Simulation summary

Calculations on gaseous MoCl4(NCMe)2 (name: bis(acetonitrile)tetrachloromolybdenum) with PBE0-D3(BJ)//ωB97X-D3(BJ) (remark: not checked against measurements) yield a vertical ionization energy of 7.71 eV, an adiabatic IP of 7.32 eV, a vertical electron affinity EA_v of 2.18 eV, an electron affinity (adiabatic) of 2.47 eV and a vertical detachment energy (VDE) of the anion of 2.70 eV.
Calculations on the band of the O-H stretch of OH bonded to Hf (the 3rd highest in wavenumber of 3 such; one mode per cell) at the reacting site before the step Hf-O-H* + HfCl4 → Hf-O-HfCl3* + HCl (earlier: HfCl4 binds at O-H and loses Cl as HCl, then H2O replaces the grafted group's Cl with OH, releasing HCl (three times)) on α-cristobalite SiO₂(101) slab bearing 4.9 single silanols (≡Si-OH) per square nanometer of surface (cell area 1.6 nm²) with r2SCAN+rVV10 (remark: not checked against measurements) yield a surface-normal component of the infrared intensity per cell of 20 km/mol.
Calculations on Br-substituted m-ZrO₂(1̄11), initially bare, with 6.8 O per nm² removed and 2 Br added for each (1.33 nm² surface cell) with r2SCAN+rVV10 (remark: a rebuilt layer, which a real surface needn't reach) yield a mean Bader charge of lifted surface Zr bonded to 4 Br from the added atoms, before modification of 2.65 e, a mean q_Bader(Zr) after modification, lifted surface Zr bonded to 4 added Br atoms of 2.31 e, an avg. Zr–O backbond length, pre-modification (only bonds left intact, raised surface Zr with 4 added Br attached) of 2.113 Å and an average length of the intact Zr–O back bonds after surface modification (lifted surface Zr bonded to 4 added Br) of 2.012 Å.
With HSE06 on r2SCAN geometries, we obtain for 1/3[1̄1̄23](112̄2) slip in gallium(III) nitride (P6₃mc, #186) (glide plane in the 1.02 Å interlayer gap) (remark: not checked against measurements) an unstable stacking energy, atoms relaxed laterally as well as along the fault normal of 3275 mJ/m².
With HISS, we obtain for an H interstitial near where Al₂O₃ meets the (0001) face of Al₀.₂₅Ga₀.₇₅N (Ga-face (0001) Al₀.₂₅Ga₀.₇₅N against a-Al₂O₃, interface 1, 5.0 Å into the amorphous side, neighbours 1 O (charge +1) or 2 Al (charge -1)) (remark: one site in one model; one charge is only metastable; the H stays a proton, with its electrons on the stack's own atoms; the same calculation in HSE06 missed its lab check) an Et − Ev (+1/0), Al₀.₂₅Ga₀.₇₅N of 5.34 eV.
Calculations on an inhibitor layer of 3-hexyne (bound by hexyne + H* → C6H11*) on model of the native oxide film on cobalt, wurtzite CoO(0001) with bridging OH at a surface density of 5.7 nm⁻² (1.40 nm² supercell) with r2SCAN+rVV10 (remark: this method missed its lab check on layers' densities and losses; this layer may not form) yield a reaction energy per additional molecule on increasing the coverage from 0 to 0.7 nm⁻² of -2.09 eV, a reaction energy per additional molecule on increasing the coverage from 0.7 to 1.4 nm⁻² of -2.12 eV, a reaction energy per additional molecule on increasing the coverage from 1.4 to 2.1 nm⁻² of -1.91 eV, a reaction energy per additional molecule on increasing the coverage from 2.1 to 2.8 nm⁻² of -1.71 eV and a reaction energy per additional molecule on increasing the coverage from 2.8 to 3.6 nm⁻² of -1.14 eV.
Calculations on 1/6[112̄](111) slip in titanium monoaluminide (P4/mmm, #123) (εzz = +3% (z ∥ plane normal), enthalpy at the corresponding fixed σzz) with RPBE on r2SCAN geometries (remark: not checked against measurements) yield a γ_usf with in-plane atomic positions held fixed and relaxation along the plane normal of 250 mJ/m² and a generalised stacking fault energy at complete slip, with relaxation restricted to the normal direction of 181 mJ/m².
With HSE, we obtain for nitrogen substituting for oxygen in amorphous InGaZnO₄ generated with a cooling rate of 270 K/ps (EF = E_CBM, chemical potentials from ½N₂ and ½O₂, O site with bonds of 1.87 Å to Ga, 2.03 and 2.05 Å to Zn and 2.26 Å to In before substitution) (remark: a learned potential made the glass; not checked against measurements, and a related check on crystals missed; a single hole may be bound too weakly; one site in one model) an E^f (q = 0) of 4.93 eV.
With GGA-PBEsol, we obtain for diffusion of the Mg_La-V_La complex in hexagonal lanthanum(III) oxide (P3̄m1, #164) (path: the lowest for long-range travel within one plane, charge -4) (remark: the pair may not be bound; a rival form or path lies close; not checked against measurements) a lowest eigenvalue of the saddle-point elastic dipole tensor relative to the orientation-averaged ground state (positive for lattice expansion) of -6.3 eV, an intermediate principal component of the activation elastic dipole, saddle point minus orientation-averaged ground state (positive if it expands the crystal) of -1.4 eV and a maximum eigenvalue of the elastic dipole difference P_saddle − ⟨Pgs⟩, with ⟨ ⟩ the average over orientations (positive = expansive) of 10.4 eV.
Calculations on a surface Rh atom (bonded to 9 Rh, and to N of the adsorbate; 0.1 Å above the adsorbate-free surface's top heavy atom) beside intact adsorbed aniline on bare Rh(111) (coverage 1.01 per nm²) with r2SCAN+rVV10 yield a smallest bond length d(Rh–Rh) of 2.65 Å, a maximum bond distance r_max(Rh–Rh) of 2.76 Å and a Rh–N bond length to the adsorbate of 2.17 Å.
Calculations on the reaction C6H9* + H2O → hexyne + OH* at a full inhibitor layer of 3-hexyne (bound by hexyne → C6H9* + ½ H2; 2.7 per nm²) on Cu(111) (clean surface) (1.48 nm² supercell, gas pressure 10 Pa) with transition-state theory on r2SCAN+rVV10 (remark: this method missed its lab check on layers' densities and losses) yield an Arrhenius-form activation energy for release of the gaseous product from the surface at 250 °C of 1.68 eV, a log10 of the pre-exponential factor for product desorption in s⁻¹ at 250 °C of 19.5 and a log10 k_des (k_des in s⁻¹) for the gaseous product at 250 °C of 3.3.
With r2SCAN + spin-orbit coupling + Boltzmann transport with a constant relaxation time, we obtain for YNiC₂ (Amm2, #38) (r2SCAN-relaxed structure, a < b < c) (remark: the same calculation in r2SCAN missed its lab check on Hall coefficients for a constant mean free path; the lattice has imaginary phonons at 295 K in one or more functionals; a component's sign depends on the scattering that is assumed; so anisotropic that a polycrystal's value can lie far from the mean) an ordinary low-field Hall coefficient RH for B ∥ a at 295 K (negative for electrons) of 31.3 ×10⁻¹⁰ m³/C, a 295 K ordinary Hall coeff. (low field, B along b, − for electrons, + for holes) of 0.363 ×10⁻¹⁰ m³/C, a low-field ordinary Hall coefficient RH at 295 K for B ∥ c of 0.866 ×10⁻¹⁰ m³/C and a direction-averaged initial slope dρ_H/dB of the ordinary Hall resistivity at 295 K (negative if electron-like) of 10.9 ×10⁻¹⁰ m³/C.
With scalar-relativistic PBE0, we obtain for a single gas-phase pair of neutral H and Na atoms (lowest-energy state found, with respect to the isolated atoms) (remark: not checked against measurements) an energy relative to the separated atoms at R = 0.6 Å of 20.98 eV, an energy relative to the separated atoms at R = 0.7 Å of 14.26 eV, an energy relative to the separated atoms at R = 0.8 Å of 9.829 eV, an energy relative to the separated atoms at R = 0.9 Å of 6.582 eV, an energy relative to the separated atoms at R = 1 Å of 4.124 eV and an energy relative to the separated atoms at R = 1.1 Å of 2.278 eV.
With LDA, we obtain for rutile TiO2 ((110) film strained 50% of the way to the lattice of IrO2, space group Cmm2, the ideal rutile cell's axes a ≤ b, single domain at 0 K and fixed strain) (remark: the same calculation in r2SCAN+rVV10 missed its lab check; the cell is polar, so this may be a frozen ferroelectric's response; undoped rutile TiO2 comes out much too soft) a smallest principal static dielectric constant εs,min of 157, a principal static dielectric constant ε2 (ε1 ≤ ε2 ≤ ε3) of 173 and a max. principal static k-value of 199.
With PBE0-D3(BJ), we obtain for the gas-phase reaction Al(vinyl)3 → AlH(vinyl)2 + C2H2 a transition-state imaginary wavenumber (magnitude) of 629 cm-1, a transition-state C-H bond length (bond being broken) of 1.865 Å, a transition-state Al-C bond length (bond being broken) of 2.139 Å and a transition-state Al-H bond length (bond being formed) of 1.645 Å.
Calculations on a neutral Be atom on Al's site in clean (101̄0) surface of AlN (1.23 nm² surface cell) with r2SCAN+rVV10 (remark: a carrier lies partly on the slab's underside; includes a rearrangement of the surface) yield a mean Be–host bond distance with Be in the 2nd atomic layer of 1.67 Å and a mean length of the Be atom's bonds to the host (in the fourth atomic layer) of 1.72 Å.
With r²SCAN, we obtain for YRu₂Si₂ (I4/mmm, #139) (remark: not checked against measurements) an Y s-state weight in the summed PDOS at EF of 1 %, an Y-p fraction of the projected DOS at the Fermi energy of 2 %, an Y-d fraction of the projected DOS at the Fermi energy of 25 %, a Si s-state weight in the summed PDOS at EF of 3 %, a Si-p fraction of the projected DOS at the Fermi energy of 16 % and a Si-d fraction of the projected DOS at the Fermi energy of 1 %.
With optB88-vdW//rev-vdW-DF2, we obtain for the loss of one Cl atom from adsorbed CoCl₂ to the Co(0001) surface, leaving CoCl* and Cl* (remark: this method puts whole depositions too far uphill) a reaction energy with each species adsorbed separately of 0.05 eV.
With a collision-limit estimate on ωB97M-V//PBE0-D3(BJ) with Lindemann falloff, we obtain for the gas-phase reaction cyclo[CH2CH2CH2CH2CHCH] → cyclo[CH2CH2CH2CHCHCH] + H (remark: not checked against measurements) a log10 of the upper-bound first-order rate constant (s⁻¹) at 300 °C under 100 Pa of N₂ of -14.8.
Calculations on hydroxylated wurtzite ZnO(0001) (5.6 bridging OH/nm²) following adsorption of 1.8 HF/nm² (1.08 nm² surface cell) with r2SCAN+rVV10 (remark: a rebuilt layer, which a real surface needn't reach; from a provisional projection; the polar slab has an unscreened field) yield an average ICOHP of the H-O bonds for added H coordinated to 1 O of -9.09 eV and a mean hydrogen–oxygen bond order (ICOBI) for added hydrogen bound to 1 O of 0.72.
Calculations on C₂H₂/TiN(100) with mixed N/Ti termination with detailed balance with unit sticking on r2SCAN+rVV10//rev-vdW-DF2 (remark: the same calculation in rev-vdW-DF2 missed its lab check on binding energies) yield a log10 of the desorption rate constant in s⁻¹ at 200 °C of 8.1, a log10 of the desorption rate constant in s⁻¹ at 300 °C of 9.6 and a log10 of the desorption rate constant in s⁻¹ at 400 °C of 10.6.
With GGA-PBEsol, we obtain for cation–anion codoped Pca2₁ ZrO₂ (Gd on 3.12% of cation sites, F on 1.56% of anion sites) (stress-free, one Zr₃₁GdO₆₃F SQS, most favourable unconstrained ferroelectric reversal path identified in a cell of 32 f.u.) (remark: not checked against measurements; its saddle is one of uniform reversal) a barrier height for polarization switching of 38.4 meV per formula unit.
With RPBE//rev-vdW-DF2, we obtain for the elementary step Ta(NH₃)* → Ta(NH₂)* + H* on the N-terminated (101̄1) surface of ε-phase TaN (remark: this method puts whole depositions too far uphill) a reaction energy with each species adsorbed separately of -1.19 eV.
Calculations on gaseous VCl (name: vanadium monochloride) with ωB97M-V//ωB97X-D3(BJ) (remark: not a one-electron transition, so may not be a spectrum's first strong band) yield a proportion of V 3d character in the vertically ionised molecular orbital of 86 %, a proportion of Cl 3p character in the vertically ionised molecular orbital of 11 % and an rms radius of the hole orbital for vertical ionization of 1.2 Å.